Simulation summary

LaGaTeO6 in P-31c, at T = 600 K / r²SCAN / median phonon mean free path for heat conduction 12 nm / median heat-carrier speed 2.9 km/s / median phonon lifetime (heat-carrying modes) 4.0 ps
AgAlSiS4 in I-4, at T = 600 K / r²SCAN / median phonon mean free path for heat conduction 30 nm / median heat-carrier speed 2.3 km/s / median phonon lifetime (heat-carrying modes) 12 ps
zircon-type lanthanum orthovanadate, at T = 600 K / r²SCAN / median phonon mean free path for heat conduction 16 nm / median heat-carrier speed 3.4 km/s / median phonon lifetime (heat-carrying modes) 4.5 ps
CaHfWO6 in P-31c, at T = 300 K / r²SCAN / median phonon mean free path for heat conduction 27 nm / median heat-carrier speed 2.4 km/s / median phonon lifetime (heat-carrying modes) 9.8 ps
InSiTe3 in C2/m, at T = 300 K / r2SCAN+rVV10 / median phonon mean free path for heat conduction 55 nm / median heat-carrier speed 2.0 km/s / median phonon lifetime (heat-carrying modes) 23 ps
Ti2Pd2InSb in I-42d, at T = 300 K / r²SCAN / median phonon mean free path for heat conduction 100 nm / median heat-carrier speed 2.6 km/s / median phonon lifetime (heat-carrying modes) 33 ps
Sc2WO6 in P4_2/mnm, at T = 300 K / r²SCAN / median phonon mean free path for heat conduction 53 nm / median heat-carrier speed 3.4 km/s / median phonon lifetime (heat-carrying modes) 12 ps
RuAl2 in Fddd, at 300 K / r²SCAN / median phonon mean free path for heat conduction 40 nm / median heat-carrier speed 3.8 km/s / median phonon lifetime (heat-carrying modes) 9.3 ps
BaMn(AsO4)2 in C2/m, at 300 K / r2SCAN+U / median phonon mean free path for heat conduction 3.2 nm / median heat-carrier speed 2.4 km/s / median phonon lifetime (heat-carrying modes) 1.4 ps
ScAs3O9 in Cc, at T = 300 K / r²SCAN / median phonon mean free path for heat conduction 33 nm / median heat-carrier speed 2.3 km/s / median phonon lifetime (heat-carrying modes) 12 ps
Pb2YSbO6 in C2/c, at 300 K / r²SCAN / median phonon mean free path for heat conduction 11 nm / median heat-carrier speed 2.1 km/s / median phonon lifetime (heat-carrying modes) 6.5 ps
Mn2VS6 in C2/m, at T = 300 K / r2SCAN+rVV10 / median phonon mean free path for heat conduction 51 nm / median heat-carrier speed 2.9 km/s / median phonon lifetime (heat-carrying modes) 17 ps
Cu4SnP10 in R3m, at T = 300 K / r²SCAN / median phonon mean free path for heat conduction 9.2 nm / median heat-carrier speed 2.1 km/s / median phonon lifetime (heat-carrying modes) 5.2 ps
Ba2OsH6 in Fm-3m, at T = 300 K / r²SCAN / median phonon mean free path for heat conduction 49 nm / median heat-carrier speed 1.9 km/s / median phonon lifetime (heat-carrying modes) 24 ps
La2Si3O9 in P6_3/m, at T = 300 K / r²SCAN / median phonon mean free path for heat conduction 15 nm / median heat-carrier speed 2.3 km/s / median phonon lifetime (heat-carrying modes) 6.3 ps
MgInAlTe4 in I-4, at 600 K / r2SCAN+rVV10 / median phonon mean free path for heat conduction 34 nm / median heat-carrier speed 1.6 km/s / median phonon lifetime (heat-carrying modes) 19 ps